Computed values

At the DD-PBE0 on HSE06 geometries level, Ga on Sn's site next to Ta on Sn's site in rutile SnO2 in P42/mnm (charge +1, spin 1/2, about Cs symmetry, nucleus: Sn with 6 O at 2.00 to 2.19 Å, 2.19 Å from the atom with the most spin) (remark: the isotropic part lacks core polarization) shows an isotropic ¹¹⁹Sn hyperfine coupling constant A_iso of 106 MHz and an A_dip(¹¹⁹Sn) (A∥ = A_iso + 2A_dip) of 4.75 MHz.

According to DFT-PBEsol, Cl_Cu at the (211) twin boundary in θ-CuAl2 (solute concentration at the boundary of 1 atom/0.74 nm²) (remark: not checked against measurements; may depend strongly on the coverage; the solute relaxes over 1 Å off that site) has a segregation energy from its most stable form, off the lattice sites beside an empty Cu site, in bulk CuAl2 (negative if bound) (most stable site) of -0.74 eV.

According to r2SCAN+rVV10, the reaction P-O + CH3OH → P-OCH3 + H-O of one molecule with one P-O bond in borophosphosilicate glass (Si28B6P4O75, B:P:Si = 3:2:14) (reactant complex at one typical site, bond length 1.57 Å, attacked P bound to 4 O, leaving O bound to 1 P and 1 Si with a bond angle of 123°) (remark: the glass is a bond-switching model) has a leaving-group distance d(P–O_lg) at the attacked P of 1.56 Å, a P–O distance (attacked atom to the molecule's O) of 3.75 Å, an interatomic distance between the reacting molecule's O and the migrating H of 0.98 Å and an O(leaving)–H(transferred) distance of 3.51 Å.

At the DFT-r2SCAN level, the Al(Ge)–N(O) center in rutile germanium(IV) oxide (energetically preferred configuration in each charge state) (remark: depends on the cell's size; not checked against measurements) shows a lowest eigenvalue of the elastic dipole tensor in charge state +4, with the Fermi level at the VBM (positive for lattice expansion) of 15.3 eV, an elastic dipole tensor, middle principal component, q = +4, EF at VBM, positive if the defect expands the lattice of 20.6 eV and a maximum eigenvalue of the elastic dipole tensor Pij for q = +4 and EF = E_VBM (positive = expansive) of 32.9 eV.

At the optB86b-vdW on r2SCAN geometries level, Ag diffusion by exchange with a vacancy in zirconium(IV) carbide in Fm-3m, No. 225 (Zr sublattice, paired with V_Zr, rich limits at the elemental references or the onset of spontaneous vacancy formation, other compounds not considered) (remark: the same calculation in r2SCAN missed its lab check; a lower resting form isn't counted; an upper bound; a lower path may be missing; diffusion in real samples may be far faster) shows an activation energy of diffusion with equilibrium vacancies, Zr-rich of 8.78 eV and an activation energy of diffusion with equilibrium vacancies, C-rich of 7.59 eV.

At the r2SCAN+rVV10 on rescaled rev-vdW-DF2 geometries level, the Ag_Al defect in the topmost plane of the Al-terminated (100) surface of NiAl (remark: the same calculation in rev-vdW-DF2 missed its lab check on pure metals; the clean slab may be magnetic) shows an Ag_Al defect formation energy with chemical potentials from solid Ag and solid Al of 0.19 eV.

At the HISS level, an O vacancy with added 2 F near the interface of amorphous HfO2 on amorphous SiO2 (model 2) (0.3 Å into the amorphous HfO2 from interface 1) (remark: one site in one model; a lower structure may be missing; not checked against measurements) shows an energy released on binding 2 free F atoms, for EF = E_VBM of amorphous HfO2 of 3.15 eV and a total binding energy with respect to 2 isolated F atoms (positive = stable), Fermi level at the middle of the a-HfO2 band gap of 9.51 eV.

According to DFT-r2SCAN, an O atom (bonded to 2 In and 2 Zn; 3.84 Å from the defect) (the higher in shift of 2 such) at an O vacancy holding two H (charge +2; as one H on metal and a hydroxyl; the missing O was bonded to 3 In; nearest metals In at 1.9 Å, In at 2.3 Å, In at 2.7 Å, Zn at 3.3 Å and Zn at 3.4 Å) in a-InZnO (In:Zn = 1:1) (remark: not checked against measurements; a learned potential made the glass; includes a lasting rearrangement of the glass; without the cell's charged background, about 0.2 eV higher per unit of positive charge; with the core hole its sign may differ) has an initial-state O 1s core-level binding energy shift relative to the O average in the defect-free film of 0.24 eV and an O 1s binding energy shift in the initial-state approximation, relative to the same atom without the defect of 0.04 eV.